Simulation summary

DFT-HSE06 predicts that tetragonal Cd7S5Se2 (space group #119) has a computed lowest direct band-gap energy E_dir of 1.926 eV.

PBE+U predicts that monoclinic Fe2NiAs2O8 (space group #14) has a computed band gap on the k-point mesh, which may exceed the true gap (0 if below 0.1 eV) of 2.02 eV.

DFT-r2SCAN predicts that cubic Pb2ZrRuO6 (space group #225) (external pressure of 8 GPa) has a net spin moment of 0.20 μB per atom.

DFT-PBEsol gives CuAu-ordered InGaP2 (space group P-4m2) an a of 3.986 Å, a unit cell dimension c of 5.688 Å, a crystallographic density Dx of 4.528 g cm⁻³ and a mean nearest-neighbour distance of 2.416 Å.

DFT-PBEsol predicts that monoclinic VCuI2F (space group #10) has a computed band-gap energy of 0.00 eV.

DFT-PBEsol gives hexagonal ordered Pt2Ge0.5Si0.5 (space group #187) (external pressure of 2.5 GPa) an average volume per atom of 14.8 Å³/atom.

DFT-PBEsol predicts that Cu3Au5 (space group I4/mmm) (-1.6% uniaxial strain along [110]) has a mean transverse strain ε_trans of 0.710 %.

DFT (LDA) gives cubic Cr3GaN (space group #221) (lattice parameters set to Co3GaN values) a density of states within about 0.2 eV of the Fermi energy of 0.910 states/eV per atom and a max. atomic spin moment ms of 0.000 μ_B.

DFT-PBEsol predicts that L12 LuPt3 has a density of states within about 0.2 eV of the Fermi energy of 0.663 states/eV per atom and an average vF of 4.092 10⁵ m/s.

PBE+U gives monoclinic Li3Cr3TiO8 (space group #12) an a of 10.23 Å, a lattice parameter b of 5.938 Å, a unit cell dimension c of 5.987 Å and a cell angle beta (conventional cell) of 124.9 °.

RPBE+D3 gives trigonal Ag3Bi2SbS6 (space group #164) a harmonic mean of the directional hole effective masses of 0.293 m0.

AM05 predicts that beta-tridymite SiO2 (space group #194) ((0001) in-plane biaxial strain of +2.4%, no out-of-plane cell relaxation) has a computed band-gap energy of 5.62 eV. In experiments on unstrained SiO2 (phase not stated), the band gap is 9.0 eV (300 K).

PET-MAD-S 1.6 (machine-learned potential) gives cubic Pd2AuIn (space group #225) (external pressure of 5 GPa) an average volume per atom of 16.2 Å³/atom.

DFT-PBEsol predicts that GeSi3 (space group Cm) (-0.75% uniaxial strain along [100]) has an a of 20.04 Å, a lattice parameter b of 3.898 Å, a unit cell dimension c of 6.729 Å, a crystallographic density Dx of 3.149 g cm⁻³, a mean nearest-neighbour distance of 2.357 Å and a shortest Si–neighbor distance in the first coordination shell of 2.340 Å.

LDA (VWN) predicts that monoclinic Fe2CoCu (space group #10) has a density of states within about 0.2 eV of the Fermi energy of 0.958 states/eV per atom, an average vF of 2.679 10⁵ m/s, a DOS spin polarization near EF of -48.89 % and a max. atomic spin moment ms of 2.467 μ_B.

DFT (LDA) gives hexagonal MnS (space group #194) (external pressure of 9 GPa) a density of states at the Fermi energy of 0.460 states/eV per atom and a max. atomic spin moment ms of 2.447 μ_B. In the lab, MnS (α, Fm-3m) at ambient pressure shows an ordered moment of 5 μB (for Mn, 4.2 K).

DFT (LDA) gives cubic PdNiSi (space group #216) an average volume per atom of 13.7 Å³/atom.

DFT-PBEsol predicts that Nb2RuCo (space group P4/mmm) (remark: not the ground state) has an average volume per atom of 14.8 Å³/atom.

DFT-PBEsol gives Co3NiSi8 (space group Pmmm) (+3% uniaxial strain along [100]) a computed band-gap energy of 0.00 eV.

DFT-r2SCAN gives orthorhombic Ga2AlN3 (space group #71) a Debye characteristic temperature from elastic data of 842.4 K.

PET-OMAD-S (machine-learned potential) gives orthorhombic ordered W0.5Mo0.5N (space group #25) a formation energy per atom of -0.43 eV per atom.

PBE+D3 predicts that cubic Cs2SeBr6 (space group #225) (uniaxial ε_[111] = +2.4%, ε⊥ = 0) has a computed lowest direct band-gap energy E_dir of 1.908 eV.

DFT-PBEsol gives a 2D sheet of TaSnSe4 (-3% uniaxial strain along the shortest lattice vector) a WF of 5.25 eV.

DFT-PBEsol gives Ni3Sn4 (space group C2/m) (+1% biaxial strain in the (001) plane) a density of states within about 0.2 eV of the Fermi energy of 0.419 states/eV per atom, an elastic strain energy of 1.976 meV atom⁻¹ and an average in-plane normal stress (+ tensile, − compressive) of 1.807 GPa.